## methylated amorphous SiO2 (a model of SiOCH), with 2.8 Si-CH3 and 1.4 OH per nm², inhibitor layer of benzotriazole (bound by benzotriazole + OH* → C6H4N3* + H2O), 1.45 nm² cell
ωB97M-V//r2SCAN+rVV10 results
remark: r2SCAN+rVV10 missed its lab check on layers' densities and losses; another form might fill its gaps; one patch of a glass that a learned potential made; the full layer is unfavourable at 200 °C and 100 Pa; the slab may have a lower form; this layer may not form
reaction energy per added molecule (from 0 to 0.7 per nm²): 0.31 eV
reaction energy per added molecule (from 0.7 to 1.4 per nm²): 1.56 eV

## amorphous InGaZnO$_4$ with 6.9 OH/nm², reaction O-Ga(NMe2)2* + H2O → O-Ga(NMe2)(OH)* + HNMe2 (co-reactant's ligand exchange; following O-H* + Ga(NMe2)3 → O-Ga(NMe2)2* + HNMe2; the grafted Ga is bonded to one O and one OH of the surface), surface supercell of 1.16 nm²
ωB97M-V//r2SCAN+rVV10 results
remark: not checked against measurements; one patch of a glass that a learned potential made
adsorption energy before reaction (negative if bound): -0.63 eV
reaction energy (from the separated reactants to the separated products): -0.36 eV
reaction energy (from the separated reactants to the adsorbed products, before desorption): -0.48 eV
desorption energy of the gaseous product: 0.12 eV

## (2×2)-O_hcp/Ru(0001) at θ_O = 0.25, surface Ru atom (bonded to 9 Ru, and to N of the adsorbate; 1.1 Å below the adsorbate-free surface's top heavy atom) beside intact adsorbed NMe3, areal coverage of 0.99 per square nanometer
r2SCAN ΔSCF on r2SCAN+rVV10 geometries results
remark: its lab check passed, but had no case like this
core-level Ru 3d5/2 binding energy (from the Fermi level, calibrated to one measured line): 279.62 eV
core-level Ru 3d5/2 binding-energy shift (relative to the substrate's own line): -0.38 eV
initial-state part of the Ru 3d5/2 shift (relative to the substrate's own line): -0.34 eV
final-state (screening) part of the Ru 3d5/2 shift (relative to the substrate's own line): -0.04 eV

## Cl-terminated Si(001)-(2×1), reaction Ge2H6(g) + Cl* → GeH3* + GeH3Cl(g) (exchange with a surface group; the two bonds swap partners) at a surface Si atom, surface supercell of 2.36 nm²
transition-state theory on r2SCAN+rVV10 results
remark: not checked against measurements
log10 of the rate of crossing the barrier in s⁻¹ (from the gas at 1 Torr, per free site, 400 °C): -15.5
log10 of the rate of crossing the barrier in s⁻¹ (from the gas at 1 Torr, per free site, 600 °C): -11.5
log10 of the rate of crossing the barrier in s⁻¹ (from the gas at 1 Torr, per free site, 800 °C): -9.0
log10 of the rate of crossing the barrier in s⁻¹ (from the gas at 1 Torr, per free site, 1000 °C): -7.3
log10 of the rate constant of crossing the barrier in s⁻¹ (from the adsorbed state, 400 °C): -6.5

## Mo2BC (Cmcm), r2SCAN structure, axes c < a < b
PBEsol + Boltzmann transport with a constant mean free path results
remark: the same calculation in r2SCAN missed its lab check; the lattice has imaginary phonons at 295 K in one or more functionals; so anisotropic that a polycrystal's value can lie far from the mean
apparent carrier density from the size of the mean Hall coefficient at 295 K: 3.16 ×10²² cm⁻³
Hall mobility at 295 K per nm of mean free path: 1.76 cm²/(V s)

## amorphous HfO$_2$ with 6.7 OH/nm², reaction O-H* + Hf(MeCp)2Me2 → O-Hf(MeCp)2Me* + CH4 (Hf(MeCp)2Me2 = dimethylbis(methylcyclopentadienyl)hafnium) at a full inhibitor layer of bis(dimethylamino)dimethylsilane (bound by SiMe2(NMe2)2 + H* → SiC4H12N* + C2H7N; 1.7 per nm²), supercell area of 1.19 nm²
r2SCAN+rVV10 results
remark: one patch of a glass that a learned potential made
reacting H-C distance at the transition state: 1.40 Å
reacting Hf-O distance at the transition state: 2.32 Å
reacting O-H distance at the transition state: 1.19 Å
reacting Hf-C distance at the transition state: 2.55 Å